crystal, symmetry, case, functional, remark, result
chromium sulfide chloride, F-43m, -, r²SCAN+rVV10, -, formation energy per atom -1.27 eV/atom
KCd4As3, R-3m, -, r²SCAN+rVV10, -, crystallographic density D_x 5.73 g/cm^3; decomposition energy ΔE_d (compound minus competing phases) -27 meV atom⁻¹; energy of cohesion 2.26 eV/atom
Lu2O2IBr, R-3m, -, r2SCAN, or more, m_h* along the heaviest direction 50 m₀
Ta2Ba2O7, Cmcm, -, r²SCAN+rVV10, -, magnetic moment per atom 0.00 μ_B/atom
Y3C2, P-3m1, -, r²SCAN+rVV10, -, V/N 21.0 Å3/atom
AlGaY, P-6m2, -, "r²SCAN, from the optical spectrum", -, "ω_p,intra 4.67 eV"
K2CaC2O6, P-3m1, -, HSE06, -, calculated minimum direct band gap 6.02 eV
Au3KTe2, P-3m1, -, HSE06, -, calculated bandgap 1.27 eV
CdNb6Sb, Pm-3, -, r2SCAN, -, crystallographic density D_x 8.90 g/cm^3; decomposition energy ΔE_d (compound minus competing phases) 101 meV atom⁻¹; energy of cohesion 5.36 eV/atom; D(E_F) 1.29 per eV per atom
In2NbMoS4, Pmm2, "wavelength: 633, thickness: 10", "r²SCAN, from the optical spectrum", -, "ω_p,intra 4.61 eV"
AuKBr2, I-42m, -, r²SCAN+rVV10, -, crystallographic density D_x 5.29 g/cm^3; decomposition energy ΔE_d (compound minus competing phases) 53 meV atom⁻¹; energy of cohesion 2.95 eV/atom
beta-hafnium molybdate, -, -, r2SCAN, -, crystallographic density D_x 5.83 g/cm^3; decomposition energy ΔE_d (compound minus competing phases) -6 meV atom⁻¹; energy of cohesion 6.22 eV/atom